DFT results

Q: What does DFT-r2SCAN give for CsNaMnCl4Br2 [I-4m2]?
A: The largest single-site spin moment (m_max) is 3.131 μB.

Task: estimate the r²SCAN+SOC result for GaGdO3 [Cmcm].
Answer: largest single-site spin moment (m_max) 6.735 μB and largest orbital moment magnitude on any atom 0.007 μB